{"formula": "fluorinated alpha-Al2O3(0001), 15.3 F/nm²", "case": "reaction Al* + DME(g) → Al(DME)* (DME = 1,2-dimethoxyethane) at a top Al atom (originally bonded to 3 O and 3 F), A = 1.37 nm² per surface cell", "xc": "ωB97M-V//r2SCAN+rVV10", "remark": "not checked against measurements; a state may be metastable", "ΔE of ligand uptake [eV]": 0.01}
{"formula": "F-covered amorphous HfO2 (6.7 F atoms/nm²)", "case": "reaction Hf* + F* + Zn(C2H5)2(g) → Hf(C2H5)* + ZnF(C2H5)(g) at a top Hf atom (originally bonded to 5 F and 1 O), A = 1.19 nm² per surface cell", "xc": "HSE06-D3(BJ)//r2SCAN+rVV10", "remark": "not checked against measurements; one patch of a glass that a learned potential made; the surface is metastable, as it has a lower form", "ΔE of ligand uptake [eV]": 0.99}